| Compound | Space group | System | Functional | Result |
|---|---|---|---|---|
| weberite (AlF7MgNa2) | - | - | HSE06 | calculated least direct gap 9.37 eV |
| titanium telluride TiTe5 | Cmcm | - | vdW-DF3-opt2 | exfoliation energy 19.19 meV/Å² |
| potassium gallium germanide KGa3Ge | I4mm | (213)-oriented surface | r²SCAN+rVV10 | surface energy 0.77 J/m2 |
| PbSe3Te | Pnma | - | HSE06 | calculated band gap 0.53 eV |
| NaReO4 | I41/a | - | HSE06 | net moment 0.00 μB/atom |
| MgZnSeS | R3m | (11-20) surface | r²SCAN | surface energy 0.55 J/m2 |
| Li2NiOF2 | P4/nmm | - | r²SCAN+rVV10 | density 4.17 g/cm³; energy above competing phases 43 meV/atom; cohesive energy 4.63 eV/atom |
| sodium magnesium antimonide NaMgSb | P4/nmm | (001)-oriented surface | r²SCAN | ionization energy 3.24 eV |
| AsSe2 | C2 | - | r²SCAN+rVV10 | energy of formation -0.10 eV/atom |
| GeInSe3 | R-3 | (0001)-oriented surface | r²SCAN+rVV10 | surface energy 0.14 J/m2 |
| Br5Cs2NbSe | I4mm | - | r²SCAN+rVV10 | volume 33.7 Å³/atom |
| Mg3S2Se | Cc | - | G0W0 with spin-orbit coupling | calculated band gap 5.03 eV |
| Y36W5MoO72 | P-1 | - | HSE06 | calculated band gap 3.73 eV |
| LiSr2Hg intermetallic | Amm2 | - | r²SCAN+rVV10 | shear modulus 9 GPa; Young's modulus 23 GPa |
| LiBa2Zn intermetallic | R3m | - | rev-vdW-DF2 | density 3.62 g/cm³; energy above competing phases 52 meV/atom; states at Fermi level 0.93 per eV per atom |
| RhBe | Pm-3m | (310) surface | r²SCAN | surface energy 2.53 J/m2 |